We ran GGA-PBEsol on MgCu2I4 [No. 121] and found that its shear modulus (Hill average) is 10.14 GPa, its Young's modulus (Hill average) is 26.29 GPa, its elastic constant C11 is 32.00 GPa, its elastic constant C12 is 20.44 GPa, its elastic constant C13 is 16.19 GPa and its elastic constant C33 is 26.32 GPa.
We ran r2SCAN meta-GGA on RbScTl2I6 [No. 146] and found that its lattice constant a is 8.581 Å and its lattice constant c is 21.98 Å.